formula, functional, remark, lg(k_fwd/s⁻¹) at 200 °C, lg(k_fwd/s⁻¹) at 300 °C, lg(k_fwd/s⁻¹) at 400 °C, "log10 k_b (s⁻¹ per site, unit coverages) at 300 °C"
CCHCH2CCCH2CH2CHO* dissociation to CCHCH2CCCH2CH2CO* + H* at the (0001) surface of ruthenium, harmonic transition-state theory on rev-vdW-DF2, this method missed its lab check on barriers, 12.1, 12.4, 12.6, 6.9